- the aqueous cleavage of the Si-O bond of SiF3-OB(OH)3⁻ (a cluster model of borosilicate glass) by HF, 3 further explicit waters, etchant at 1 mol/L, associative path: ωB97M-V/SMD//B3LYP-D4 (remark: this method missed its lab check) Gibbs energy of activation at 25 °C taken as the largest increase from the reactants or any preceding minimum 23.5 kJ/mol, log₁₀(k_TST/s⁻¹) per bond (25 °C, [etchant] = 1 M) 8.7
- phenol adsorbed on bare NiSi(010), in the setting Pnma, whose b is the shortest axis, coverage 0.89 per nm², intact: rev-vdW-DF2 (remark: may include a relaxation of the slab itself; the thin slab distorts; the surface is metastable, as it has a lower form) minimum C-Si distance between adsorbate C and surface Si 1.98 Å
- elementary step AlH(CH3)2* → Al(CH3)2* + H* over Al/Sc-terminated Al3Sc(111) with 16.4 Al adatoms per nm², 1.16 nm² cell: r²SCAN+rVV10//rev-vdW-DF2 (remark: the same calculation in rev-vdW-DF2 missed its lab check on clean surfaces' barriers; the barrier may be too high, as the path starts above the reactants' lowest state; counts from the reactant's rearranged layer; the clean surface was searched harder than the layer) TS energy shift, covered minus clean surface, gas-referenced 0.72 eV
- β-Si3N4, pair made of substitutional O on the N site and substitutional O on the N site (ON–ON), charge 0, on the N site with 3 Si at 1.73 to 1.74 Å: r²SCAN (remark: such values missed their lab check) N 1s binding energy shift relative to defect-free bulk in the initial-state approximation (single atom 3.3 Å from the defect centre) -0.12 eV, N 1s binding energy shift relative to defect-free bulk in the initial-state approximation (single atom 3.5 Å from the defect centre) 0.10 eV, N 1s binding energy shift relative to defect-free bulk in the initial-state approximation (single atom 3.6 Å from the defect centre) 0.08 eV, N 1s binding energy shift from the defect-free crystal in the initial-state approximation, for one atom 3.9 Å from the defect centre (lower value of 2 site types at this distance) -0.12 eV, initial-state ΔE_B(N 1s) w.r.t. perfect crystal (one atom at r = 3.9 Å from defect center, higher-valued of 2 site types at this r) 0.34 eV, N 1s binding energy shift relative to defect-free bulk in the initial-state approximation (single atom 4.5 Å from the defect centre) -0.23 eV
- gas-phase reaction BMe3(NH2Me) → BMe3 + MeNH2: a collision-limit estimate on PBE0-D3(BJ) (remark: not checked against measurements) maximum possible log10 k∞ at 200 °C, k∞ in s⁻¹ 11.0, maximum possible log10 k∞ at 300 °C, k∞ in s⁻¹ 12.3
- cluster of 2 Pt atoms on Co(0001), lowest flat-lying form: RPBE smallest Pt-Pt separation within the cluster 2.70 Å, shortest adsorbate–Co(surface) distance 2.43 Å, total Bader charge of the cluster -0.84 e, cluster net spin magnetic moment from Hirshfeld analysis 1.2 Bohr magnetons, E_adh (vs. isolated cluster at its as-adsorbed geometry, positive if bound) 6.31 eV
- amorphous In-Ga-Zn oxide (In:Ga:Zn = 3:1:1), H on metal at an O vacancy holding two H (charge +2): LAK on r²SCAN geometries (remark: such values missed their lab check, which had only other elements; a learned potential made the glass) absolute ²H quadrupole coupling constant C_Q, averaged over 4 sites 0.056 MHz, ²H nuclear quadrupole coupling constant C_Q (absolute value, minimum over 4 sites) 0.040 MHz, unsigned quadrupolar coupling C_Q of the ²H nucleus, greatest value among 4 sites 0.062 MHz, standard deviation (1σ) of the magnitude of the ²H quadrupolar coupling constant C_Q over 4 sites 0.011 MHz
- amorphous indium gallium zinc oxide with an atomic ratio of In:Ga:Zn = 1:3:6, Ga atom (with a share of the trapped electrons; neighbours O at 1.83, 1.83 and 1.93 Å; nearest metal Zn at 2.64 Å; 1.58 Å from the defect) at an O vacancy (charge 0; the missing O was bonded to 1 Ga and 3 Zn; nearest metals Ga at 1.6 Å, Zn at 1.6 Å, Zn at 1.9 Å, Zn at 2.5 Å and Zn at 3.3 Å): HSE06 on r²SCAN geometries (remark: such values missed their lab check; a learned potential made the glass) ⁷¹Ga quadrupole coupling C_Q (eQV_zz/h) 17.1 MHz, η_Q 0.68
- gas-phase DI channel e⁻ + SnHBr → 2e⁻ + SnH⁺ + Br: PBE0-D3(BJ)//ωB97X-D3(BJ) (remark: not checked against measurements) E_th (thermochemical, 0 K) 10.70 eV
- Cl_O defect in a-In-Ga-Zn-O with a cation ratio of In:Ga:Zn = 2:2:1, charge +1, as a chloride ion, with Cl bonded to Ga at 2.24 Å, Zn at 2.32 Å, Ga at 2.57 Å: r²SCAN (remark: a learned potential made the glass) ω_max of the defect (harmonic, host fixed) 319 cm-1, atoms-in-molecules (AIM) charge on that chlorine atom -0.62 e
- h-BN-like Ga0.75Sc0.25N with 50% Al substitution on the cation sublattice, layers constrained to be planar, stress-free, one quasi-random Al24Sc12Ga12N48 cell: HSE06 on r²SCAN+rVV10 geometries (remark: not checked against measurements) valence-band-edge shift from the wurtzite phase, referenced to the anions 1.16 eV, conduction-band offset relative to the wurtzite phase, aligned at the anions -0.15 eV
- α-quartz SiO2(0001) with 9.7 geminal silanols per nm², ordered monolayer of the aminosilane C16H34F3NSi (O-H* + R-SiMe2(NMe2) → O-SiMe2R* + HNMe2, R = 12,12,12-trifluorododecyl), 1.95 molecules per nm², 2 per cell: optB88-vdW on rev-vdW-DF2 geometries (remark: this kind of calculation missed its lab check; such changes were mostly too negative) work function shift relative to the uncoated surface, from the vacuum potential step in the absence of band bending -0.11 eV
- second transition state in the aqueous cleavage of the In-O bond of In(OH)2(H2O)-OGa(OH)2(H2O) (a cluster model of an oxide of In, Ga, Zn or Sn, such as IGZO or ITO) by H2O2 (keeping its O-O bond), 3 further explicit waters, etchant at 1 mol/L, a path on which the metal first binds the new group; at this point: 2 H transfers: B3LYP-D4/C-PCM internuclear distance of the scissile In–O bond to the leaving group 2.183 Å, magnitude of the imaginary frequency ν‡ 1145 cm-1
- a-HfO2 with OH coverage of 6.7 nm⁻², surface O atom (bonded to H and Hf, and to Al of the adsorbate; donating an H bond to O; 0.1 Å below the adsorbate-free surface's top heavy atom) beside intact adsorbed AlMe3, coverage 0.84 per nm²: r²SCAN on r²SCAN+rVV10 geometries (remark: one small patch, and a learned potential made the glass; a bond of the surface opens) ground-state QTAIM charge of O -1.49 e, Bader charge on core-ionised O, counting the hole's positive charge -0.89 e
- monoclinic As2Se3, substitutional F on the Se site (FSe), on the 4e site with 2 As neighbours at a mean 2.41 Å: DD-RSH-CAM (remark: a charge may not be stable; this method missed its lab check) (1+/0) CTL above the VBM 1.05 eV, (1+/0) CTL below the CBM 1.14 eV, (0/1-) CTL above the VBM 1.28 eV, (0/1-) CTL below the CBM 0.91 eV
- Ca_Al at the 180° (10-10) domain wall in wurtzite AlN, the zigzag inversion boundary IDB*, charge -1, one defect per 93 Å² of wall, wall moving held flat: PBEsol on r²SCAN+rVV10 geometries (remark: not checked against measurements) intrinsic domain-wall motion barrier (no defect) for the same wall area 2.868 eV